DFT results

Compound, Symmetry, Theory, Drude plasma frequency for light polarized along c [eV], "Bulk resistivity × MFP, directional mean [10⁻¹⁶ Ω m²]", "Bulk resistivity × MFP, basal plane [10⁻¹⁶ Ω m²]", out-of-plane (c-axis) ρλ product [10⁻¹⁶ Ω m²]
NiFe, "P-6m2, hexagonal", PBEsol, 5.169, 6.617, 6.098, 7.976
FePt₂Ni, "P4/mmm, tetragonal", PBE, 5.628, 8.478, 8.149, 9.224